{"compound": "single Mo atom adsorbed at the B step edge (triangular microfacet) of Os(0001)", "method": "r2SCAN+rVV10", "nearest-neighbour distance to Os at the foot of the step [Å]": 2.47, "Bader charge at the foot of the step [e]": 0.65, "magnitude of the Hirshfeld spin moment at the step's foot [μ_B]": 0.00}